Calculated properties

| Compound | Space group | Case | Theory | Remark | Result |
|---|---|---|---|---|---|
| CH2CHCH2* adlayer on Ni–Si-terminated NiSi(010) (cell axes b < a < c) | - | lateral cell area: 1.16 nm² | rev-vdW-DF2 | not checked against measurements | mean energy of formation per adsorbate from CH4(g) and H2(g) at 0.9 per nm² 1.59 eV; mean energy of formation per adsorbate from CH4(g) and H2(g) at 2.6 per nm² 1.68 eV; mean energy of formation per adsorbate from CH4(g) and H2(g) at 3.5 per nm² 1.87 eV; mean energy of formation per adsorbate from CH4(g) and H2(g) at 4.3 per nm² 2.04 eV; mean energy of formation per adsorbate from CH4(g) and H2(g) at 5.2 per nm² 2.35 eV; mean energy of formation per adsorbate from CH4(g) and H2(g) at 6.9 per nm² 2.92 eV |
| indium gallium zinc oxide InGaZnO4 | P2/m | tin–vacancy complex (Sn_{Ga}–V_{O}), ordered-cation cell, O site, neighbours 2 Ga + 2 Zn, d_avg = 1.99 Å, M = 0 μB (q = +3), M = 1 μB (q = +2), metastable at q = +3 | r2SCAN | one charge is never the lowest (negative U); the pair isn't bound at some charges; one charge would lose its carrier to a band; such energies were too low in their lab check | vertical photoluminescence energy for electron capture at charge +3 0.56 eV; E_opt (vertical), hole photoionization to the valence band from charge +3 1.23 eV |
| tetragonal HfO2 in P42/nmc with Al at 6.25% and Si at 3.12% of the cation sites and O vacancies at 1.56% of the O sites for charge neutrality | - | stress-free, Hf29Al2SiO63 SQS supercell, one configuration | PBEsol | the same calculation in r2SCAN+rVV10 missed its lab check; the tetragonal cell is distorted, and is tetragonal only on average | average low-frequency dielectric constant at constant strain 30.8; lowest principal static κ at fixed strain 19.5; ε_2^S (static, ε_1^S ≤ ε_2^S ≤ ε_3^S, principal values) 33.2; highest principal static relative permittivity at constant strain 39.7 |
| InP(110) slab with 0.7 HF per nm² adsorbed on its originally bare surface | - | A = 1.47 nm² per surface cell | r²SCAN+rVV10 | - | back bonds broken per computational cell 0.0 |
| gas-phase ligand exchange Ir(acac)(cod) + BH3 → IrH(cod) + BH2OC(CH3)(CHC(CH3)(O)) | - | acac: acetylacetonate, cod: 1,5-cyclooctadiene | ωB97X-D3(BJ) | - | d(Ir-O) for the reacting bond of reactant 1 2.06 Å; Mayer's bond order for the reacting iridium-oxygen bond in the first-listed reactant 0.87; Ir Hirshfeld charge (first reactant) 0.20 e; length of the boron–hydrogen bond that reacts in the second reactant 1.20 Å; Mayer bond order of the reacting B-H bond in the second reactant 0.98; Hirshfeld charge on B in the second reactant 0.18 e |
| intermetallic IrAl | Pm-3m | oxygen diffusing interstitially, H2O and H2 partial pressures of 1 bar each, dilute-solution approximation, compound formation neglected | r²SCAN+rVV10 + harmonic transition-state theory on rescaled r²SCAN geometries and vibrations | not checked against measurements; the real crystal is probably full of vacancies, unlike this ideal one | log₁₀[Φ/(atoms m⁻¹ s⁻¹)] at 100 °C -27.4; log₁₀[Φ/(atoms m⁻¹ s⁻¹)] at 400 °C -6.1; log₁₀[Φ/(atoms m⁻¹ s⁻¹)] at 800 °C 3.9 |
| the aqueous oxidation of the Si-H bond of Si(SiH3)F2-H (a cluster model of silicon) by HO2⁻ | - | 3 further explicit waters, etchant at 1 mol/L, multistep oxidation | ωB97M-V/C-PCM//B3LYP-D4 | this method missed its lab check; probably too high, as this functional overestimates saddles with a long O-O bond | Gibbs energy of activation at 25 °C taken as the largest increase from the reactants or any preceding minimum 77.4 kJ mol⁻¹; base-10 logarithm of the per-bond Eyring rate in s⁻¹ at 25 °C and an etchant concentration of 1 mol L⁻¹ -0.8 |
| CH3CCCCH2/Mo(110) adsorption system | - | - | rev-vdW-DF2 | this method missed its lab check | formation energy relative to CH4(g) and H2(g) 3.52 eV |
| Mn-for-Ti substitution at the coherent TiSi2(C54)(001)/O-terminated SiO2(α-quartz)(0001) interface | - | one solute per 0.59 nm² of interface, 1:1 surface-cell match, rotation angle 0.1°, SiO2 under -2.9% and -3.4% in-plane strain, a shortest, c longest | PBEsol | not checked against measurements; an idealized interface, with no sites tried inside the SiO2 | segregation energy at the most stable site, relative to a substitutional site in bulk TiSi2 (negative = favorable segregation) -0.19 eV |
| rock salt Al0.67Sc0.33N with Lu on 4.17% of the cation sites | - | stress-free, one quasi-random Al30Sc16Lu2N48 cell | r²SCAN+rVV10 | not checked against measurements | cell parameter a 4.248 Å |
| polar Pca2_1 Hf0.5Zr0.5O2(001) slab between the (110) faces of two tungsten electrodes shorted together | - | 8 cation planes thick, ordered alloy, bcc W strained to fit the film, abrupt single-domain model, polarization counted from cubic fluorite, with 1/2 O removed and 1/2 N added for each outermost cation at its top interface, at the top electrode | PBEsol on r²SCAN+rVV10 geometries | the same calculation in r2SCAN+rVV10 missed its lab check; includes any change in the interface's bonding | change in electron barrier height on polarisation reversal (pointing away from the electrode minus towards it) 0.42 eV |
| wurtzite AlN with Mg on 16.7% of the cation sites and Sn on 16.7% of the cation sites | - | stress-free, one quasi-random Al32Mg8Sn8N48 cell | PBEsol | not checked against measurements | cell parameter a 3.216 Å; lattice constant c 5.146 Å |
| TiO2 (anatase, 16 f.u.) with Y on 1 of the Ti sites and Cl on 1 of the O sites | - | most stable configuration found, stress-free, Pm symmetry | HSE06 on r²SCAN+rVV10 geometries | not checked against measurements | calculated band gap E_g 3.8 eV |
| N on O's site in amorphous In-Ga-Zn oxide (In:Ga:Zn = 3:1:1) | - | at an O site originally bonded to Zn at 2.07 Å, In at 2.12 Å, In at 2.16 Å, In at 2.22 Å | r2SCAN | a learned potential made the glass; not checked against measurements, and a related check on crystals missed; one site in one model | reaction energy for filling the oxygen vacancy with ½N2 (charge state 0 → -1, Fermi level at the CBM, negative if favorable) 0.27 eV; reaction energy for filling the oxygen vacancy with ½N2 (charge state +2 → -1, Fermi level at the CBM, negative if favorable) 0.56 eV |
| dissociative (e,2e) reaction of gas-phase SiClBrI2 leading to neutral SiClBrI and the I⁺ ion | - | - | B2GP-PLYP-D3(BJ)//ωB97X-D3(BJ) | not checked against measurements | thermochemical threshold E_th(0 K) 13.20 eV |
| V_O + S near the interface of a-SiO2 on a-InGaZnO4 | - | depth in a-InGaZnO4 = 0.8 Å, relative to interface 1 | TASK | one site in one model; the glass itself may hold the carrier; includes a wider rearrangement of the stack; an unsure charge correction; the same calculation in HSE06 missed its lab check | +4/+2 trap level above the valence band edge of amorphous InGaZnO4 0.81 eV |
| anatase (TiO2) | - | aluminum replacing titanium (Al_{Ti}) | HSE06 | the carriers may be the host's own; a charge may not be stable; the host's gap is unsure; not checked against measurements | (3+/2+) CTL above the VBM 0.83 eV; (3+/2+) CTL below the CBM 2.85 eV |
| Cu | Fm-3m | self-supporting film (orientation (110), thickness 5.06 nm), 40 monolayers | r2SCAN | this method missed its lab check on elements' work functions | Φ 4.35 eV |
| nickel silicide Ni3Si | Pm-3m | chlorine replacing silicon (Cl_{Si}) | r²SCAN + defect scattering theory | not checked against measurements | residual resistivity increase per at.% of defects, dilute limit 34.8 μΩ cm per at.% |
| SiClF_ads → SiF_ads + Cl_ads on silicon-terminated NiSi2(111) | - | - | r²SCAN+rVV10//rev-vdW-DF2 | the same calculation in rev-vdW-DF2 missed its lab check | transition-state energy relative to the adsorbed reactant 0.29 eV |
| OH-terminated m-HfO2(-111) (terminal OH: 2.3 nm⁻², bridging OH: 2.3 nm⁻²) | - | surface O atom (bonded to H and Hf, and to Hf of the adsorbate; level with the adsorbate-free surface's top heavy atom) beside intact adsorbed Hf(NEtMe)4, θ = 0.76 nm⁻² | HSE06 ΔSCF on r²SCAN+rVV10 geometries | its lab check passed, but had no case like this | O 1s core-electron binding energy (CEBE) from the adsorbate-free substrate's vacuum level on a scale anchored to one measured line 536.85 eV; binding energy offset of the oxygen 1s photoemission peak from the substrate's own peak 1.65 eV |
| zinc-blende AlP | F-43m | B on P's site, charge -2, no free-carrier scattering, 1e20 defects/cm³ | HSE06 (partly with r²SCAN force constants) + T-matrix and Boltzmann transport | the same calculation in r2SCAN missed its lab check on dopants that give free carriers | LTC at room temperature with the defect modelled solely by its mass difference ΔM 89.3 W m-1 K-1 |
| an O vacancy holding one H in amorphous Ga-Zn oxide (Ga:Zn = 1:2) | - | mean over sites | DD-PBE0 + transition-state theory with r²SCAN prefactors | a learned potential made the glass; not checked against measurements | log10 k_hop(100 °C) in s⁻¹, minimum-E_a H migration between metal cations, defect charge +1 -11.7; log10 k_hop(250 °C) in s⁻¹, minimum-E_a H migration between metal cations, defect charge +1 -4.5; log10 k_hop(400 °C) in s⁻¹, minimum-E_a H migration between metal cations, defect charge +1 -0.5 |
| C segregant at the Ta-terminated Mo(110)/WC-type TaN(0001) coincidence interface | - | 1.05 nm² of interface per solute atom, surface cell ratio 15:14, relative rotation 0.4°, residual TaN strain 1.4% / -0.7% | PBEsol | the same calculation in r2SCAN missed its lab check; an idealized interface, with no sites tried inside the TaN | change in ideal work of separation per segregant atom, Rice-Wang thermodynamic model, segregant on the TaN fracture surface (negative if embrittling) 0.81 eV |
| gas-phase reaction TiCl3(NMe2) → TiCl3 + NMe2 | - | - | ωB97M(2)//PBE0-D3(BJ) | not checked against measurements | bond dissociation enthalpy (BDE) at 298 K 316.2 kJ mol⁻¹ |
| clean IrO2(110) surface | - | etch step CF4(g) → CF3 (on 1 Ir and 1 O) + F (on 1 Ir) (CF4 breaking its C-F bond), A = 1.20 nm² per surface cell | rev-vdW-DF2//r²SCAN+rVV10 | not checked against measurements; its electronic state is in doubt | reaction energy from the separated reactants to the product -1.85 eV |
| atomic Br adsorbed on Si-terminated, (111)-oriented C54-TiSi2 precovered with 8.8 × 10¹⁴ Si atoms/cm² | - | lateral cell area: 1.36 nm² | rev-vdW-DF2 | - | net adsorbate charge (Bader partitioning of the electron density) -0.61 e; adsorbate-induced work function change 0.06 eV; largest harmonic frequency of the adsorbed species 191 1/cm |
| zinc-blende BAs | - | chromium replacing boron (Cr_{B}), defect charge +1, spin moment 2 μ_B, phonon-electron scattering not included | r²SCAN + T-matrix and Boltzmann transport | this method missed its lab check on dopants that give free carriers; leaves out scattering by the defect's spin or reorientation | lattice thermal conductivity at room temperature for a defect concentration of 1 × 10¹⁷ cm⁻³ 1410 W m-1 K-1; lattice thermal conductivity (LTC) with 1 × 10^18 defects/cm^3 at room temperature 1140 W m-1 K-1; lattice heat conductivity for 1 × 10¹⁹ defects per cubic centimeter at room temperature 478 W m-1 K-1; lattice thermal conductivity at room temperature for a defect concentration of 1 × 10²⁰ cm⁻³ 127 W m-1 K-1 |
| gaseous In(O2CH) | - | name: (formato)indium | ωB97M-V//ωB97X-D3(BJ) | - | In 5s character of the orbital vacated on vertical ionization 46 %; O 2p character of the orbital vacated on vertical ionization 33 %; In 5p character of the orbital vacated on vertical ionization 13 %; H 1s character of the orbital vacated on vertical ionization 5 %; RMS radius of the vertically ionized orbital 2.0 Å |
| bare Ru(0001) surface | - | reaction [C5HF6O2]* + HfCl4 → Cl* + [C5HF6O2]HfCl3* at a full inhibitor layer of hexafluoroacetylacetone (enol) (bound by Hhfac → C5HO2F6* + ½ H2; 2.5 per nm²), slab cell with a surface area of 1.57 nm² | rev-vdW-DF2//r²SCAN+rVV10 | not checked against measurements; from a constrained structure, not a true saddle; the top may be a constrained point on the way into the layer | apparent barrier (transition state vs. separated reactants) 0.57 eV |
| wurtzite AlN(0001) film sandwiched between two Al(111) electrodes under short-circuit boundary conditions | - | 10-cation-layer film, fcc Al electrodes strained to the film's lattice, monodomain, sharp interfaces | RPBE on r²SCAN+rVV10 geometries | not checked against measurements; an electrode reconstructed | normal component of the electric field within the film (negative if directed against the polarisation) 0.3 MV/cm |
| reaction Ir(EtCp)(chd)* → Ir(cyclo[C(CHCH3)CHCHCHCH])(chd)* + H* on Ir(111) precovered with 7.4 O per nm² | - | 1.61 nm² cell, chd: 1,3-cyclohexadiene | RPBE//rev-vdW-DF2 | includes a transfer of charge that depends on the cell, and is probably overstated; an adsorbed state may be short-lived; the barrier may be too high, as the path starts above the reactants' lowest state; the reactant is unbound in this method, so this means little | transition-state energy relative to the adsorbed reactant 1.69 eV |